BiSrRbO3 (P2_13, No. 198); r²SCAN; crystallographic density Dx: 5.31 g/cm³; decomposition energy ΔEd (compound minus competing phases): 115 meV/atom; cohesive energy (E_coh): 4.10 eV atom⁻¹
Nb2Ta2SrNa2O8 (Amm2, No. 38); HSE06; ΔHf: -2.5 eV atom⁻¹
BeZn3Si4N8 (P2_1, No. 4); MPB, on r²SCAN with the gap of HSE06; min. wavelength for anomalous dispersion (negative β2) in a waveguide: 514 nm
Ba3(AsO4)2 (R-3m); r²SCAN; ΔHf: -2.5 eV atom⁻¹; vs experiment: formation enthalpy = -3421.7 kJ/mol (298.15 K)
NH4AlGeO4 (Pna2_1, No. 33); r²SCAN; Young's modulus of elasticity: 57 GPa
WTeSe (C2/m, No. 12); HSE06+D3; ΔHf: -0.4 eV atom⁻¹
Ba4PdAs2 (I-42d), temperature: 600, bands: hse06, carriers: electrons, doping: 19; AMSET without the carriers' screening of phonons (r²SCAN's bands fitted to HSE06's, with spin-orbit coupling); μn at 600 K from AMSET: 16 cm² V⁻¹ s⁻¹; electron drift mobility along the second-best axis at T = 600 K from AMSET: 3 cm² V⁻¹ s⁻¹; POP share of the total electron scattering rate at 600 K (pure crystal): 95 %; intrinsic electron–polar-phonon scattering rate at 600 K: 227.5 per ps; electron mobility at n = 10¹⁹ cm⁻³ and 600 K (AMSET): 15 cm² V⁻¹ s⁻¹; electrical conductivity at an electron concentration of 10¹⁹ cm⁻³ and 600 K (AMSET): 24 S/cm
Be7SiN6 (Pmm2, No. 25); r²SCAN; net spin moment: 0.0 Bohr magnetons per atom
(12-32)-oriented ReTi2Zr6 surface (R-3, No. 148); r²SCAN; work function: 3.3 eV
Tc2Mo3Si3 (I4/m, No. 87), spin-orbit: if heavy; isotropic Eliashberg theory in r²SCAN; superconducting transition temperature from isotropic Eliashberg theory: 15.3 K
Sn7Ga3Dy6 (P-6, No. 174); r²SCAN; ΔHf: -0.7 eV atom⁻¹
AlZr4N3 (P63/mmc), spin-orbit: if heavy; r²SCAN; electrical resistivity due to phonon scattering at 300 K in the direction of highest conductivity (r²SCAN plus any spin-orbit coupling correction): 57.90 μΩ·cm; ρ_max/ρ_min over directions (r2SCAN, SOC-corrected where applicable): 1.15; phonon-limited resistivity at 77 K from the Ziman formula (r2SCAN, including any spin-orbit correction): 5.61 μΩ·cm; phonon-limited TCR at 300 K (r2SCAN, including any SOC correction): 0.438 % per K; Drude momentum relaxation time of electrons at 300 K in r2SCAN, with any spin-orbit coupling correction included: 11.5 fs; Drude plasma frequency from r2SCAN, SOC-corrected where applicable: 2.58 eV